- low-density non-crystalline InGaZnO4 (mass density 5.53 g/cm³), O atom (bonded to 2 In and 1 Ga; 2.73 Å from the defect) at an O vacancy (charge +2; the missing O was bonded to 2 In and 1 Ga; nearest metals In at 2.2 Å, Ga at 2.3 Å, In at 2.4 Å, In at 3.3 Å and Ga at 3.6 Å): r2SCAN (remark: such values missed their lab check; a learned potential made the glass) ¹⁷O quadrupole coupling C_Q (eQV_zz/h) 5.01 MHz, EFG asymmetry parameter η 0.45